{"formula": "InGaZnO₄ with an amorphous structure", "case": "O atom (bonded to 3 In and 1 Zn; 3.98 Å from the defect) at interstitial H (charge +1; as a hydroxyl; nearest metals In at 2.6 Å, In at 2.7 Å, Ga at 3.0 Å, Ga at 3.0 Å and Zn at 3.4 Å)", "xc": "LAK on r2SCAN geometries", "remark": "such values missed their lab check; a learned potential made the glass", "¹⁷O quadrupole coupling C_Q (eQV_zz/h) [MHz]": -2.16}
{"formula": "amorphous multicomponent oxide with In, Ga and Zn cations in a mole ratio of 2:1:1", "case": "O atom (bonded to 3 In and 1 Zn; 2.79 Å from the defect) at interstitial H (charge -1; as a hydroxyl; nearest metals In at 2.4 Å, In at 2.6 Å, Zn at 2.6 Å, In at 2.6 Å and In at 3.3 Å)", "xc": "LAK on r2SCAN geometries", "remark": "such values missed their lab check; a learned potential made the glass; it may ionize in a larger cell; metals trap two of the electrons, and in HSE06 such forms are almost never as stable as charge +1", "¹⁷O quadrupole coupling C_Q (eQV_zz/h) [MHz]": 3.66}